crystal  case  theory  remark  perpendicular separation of neighbouring atomic planes across the gap between layers 1 and 2 from the bottom [Å]  perpendicular separation of neighbouring atomic planes across the gap between layers 2 and 3 from the bottom [Å]  perpendicular separation of neighbouring atomic planes across the gap between layers 3 and 4 from the bottom [Å]  perpendicular separation of neighbouring atomic planes across the gap between layers 4 and 5 from the bottom [Å]  perpendicular separation of neighbouring atomic planes across the gap between layers 5 and 6 from the bottom [Å]
6-layer stack of BN in Ab Bc Ab Bc Ab Bc stacking  sites labeled bottom to top, uppercase for anions and lowercase for cations  DFT (LDA)  not checked against measurements  3.226  3.228  3.228  3.228  3.224